First-principles data

[r²SCAN] Zr6Cu2PN [C2/m]: volume = 18.1 A^3/atom
[PBEsol] MgB2C2 [Pnnm], (001) surface, 5.5 Å film: ionisation energy = 5.12 eV
[AM05] Ti3NiAl6 [Amm2] (remark: doubtful: it includes the strain energy of another functional's geometry): formation enthalpy = -0.32 eV per atom
[LDA] Ca2Ga2O5 [Ima2], Ge_O center (4-fold site), sublattice concentration 1/20 (remark: doubtful: it includes the strain energy of another functional's geometry): substitution energy = 9.45 eV
[rev-vdW-DF2] V4Ru4Ir5 (1 0 1) [I4/m], 10.5 Å thick layer (remark: doubtful: it includes the strain energy of another functional's geometry): surface formation energy = 3.44 J/m2
[LDA] MgAgLa4HgSn [Pmmm] (remark: doubtful: the cell and its end members may not have kept one structure): ΔE_mix vs. Pmmm Mg2La4HgSn and Pmmm Ag2La4HgSn = 16.68 meV atom⁻¹
[r2SCAN+SOC] LaRuGe3 (1 0 0) [I4mm], 4.4 Å thick layer (remark: doubtful: it includes the strain energy of another functional's geometry): surface formation energy = 1.18 J/m2
[r²SCAN] Mg2PtGaO6 [R3], Si_Ga center, sublattice concentration 1/4: lattice parameter along the a axis = 5.077 Å, c-axis lattice parameter = 13.45 Å, ⟨dNN⟩ (dopant site, 6-fold coordination) = 1.844 Å, per-atom volume change ΔV/V0 = -1.852 %
[r²SCAN] Ra2SrPtO6 (1 1 0) [Fm-3m], 12.1 Å thick layer: average nearest-neighbour interatomic distance = 2.169 Å, extent of the slab's atomic coordinates along the surface normal = 11.39 Å, minimum interatomic distance = 1.867 Å
[PBEsol] Ta2NbMoCo2 [Fmm2]: volume = 14.7 A^3/atom
[r2SCAN+D3(BJ)] Sb4SeTe5 [Cm], I substituting for Te (site 3 of 5), 1 in 15 (remark: doubtful: it includes the strain energy of another functional's geometry): substitution energy = -0.03 eV
[r²SCAN] CaSnGe3O9 [C2]: me* = 0.36 m0
[LDA] Ge2Si3C2 [R3m], As_Ge center (site 1 of 4), sublattice concentration 1/12 (remark: doubtful: it includes the strain energy of another functional's geometry): substitution energy = -0.21 eV
[HSE06] TbC3O6H3 [R3m], N substituting for O (3-fold site), 16.7% N: net spin magnetisation per cell = 7 Bohr magnetons, largest atomic spin magnetic moment = 5.934 Bohr magnetons
[HISS] PdNiAuIn2 (11-20) [P3m1], 4.3 Å thick layer (remark: doubtful: it includes the strain energy of another functional's geometry): surface formation energy = 1.08 J/m2
[TM] Mo2PtPd6 [C2/m], (100) surface, 11.0 Å film (remark: doubtful: it includes the strain energy of another functional's geometry): surface formation energy = 2.29 J/m2